Simulation summary

Q: What does DFT-PBEsol give for InGa3O6 (space group Cm) (at 9 GPa)?
A: The longest In bond length in the first coordination shell is 2.344 Å and the volumetric strain is -10.94 %.